Simulation summary

Formula, System, Theory, "min. O-Mo interatomic distance, d_min [Å]", Bader charge q_B of the O impurity [e], Oxygen solute atomic volume from Voronoi tessellation [Å³]
interstitial oxygen at the 48.9° (1 -4 0)/(-10 -2 7) asymmetric Σ51 grain boundary in bcc Mo, "site ranked 63 of 121 from the most stable by a learned potential, 0.81 solute atoms per nm²", r²SCAN, 1.96, -1.23, 11.9